We ran PBEsol on HSE06 geometries on a N monovacancy (VN) in wurtzite GaN (P63mc) (charge 0, spin 1/2, about Cs symmetry, nucleus: Ga with 4 N at 1.94 to 1.96 Å, 6.05 Å from the atom with the most spin, mean of 2 alike) and found that its ⁶⁹Ga quadrupolar coupling constant CQ is 2.92 MHz and its spin-up minus spin-down electron count in the atom's Voronoi cell is 0.006 electrons. When a vacancy of Ga in β-Ga2O3 (C2/m) (charge 0, spin 1/2, on the Ga site with 4 O at a mean 1.84 Å, about C1 symmetry, nucleus: Ga with 5 O at 1.88 to 2.10 Å, 3.79 Å from the atom with the most spin) is calculated with PBEsol on HSE06 geometries (remark: this charge is never the stable one), the ⁶⁹Ga quadrupolar coupling constant CQ is 27.2 MHz and the spin-up minus spin-down electron count in the atom's Voronoi cell is 0.003 electrons.